First-principles data

Crystal  Case  Method  Remark  Quadrupole coupling C_Q of ¹¹⁵In [MHz]
amorphous indium gallium zinc oxide with an atomic ratio of In:Ga:Zn = 5:1:3  In atom (bonded to 5 O at 2.05 to 2.21 Å), undefected host, quenched structure no. 6  r²SCAN with semicore states  such values missed their lab check, which had only other elements; a learned potential made the glass  -171
amorphous indium gallium zinc oxide with an atomic ratio of In:Ga:Zn = 5:1:6  In atom (bonded to 5 O at 2.06 to 2.21 Å), undefected host, quenched structure no. 5  r²SCAN with semicore states  such values missed their lab check, which had only other elements; a learned potential made the glass  -155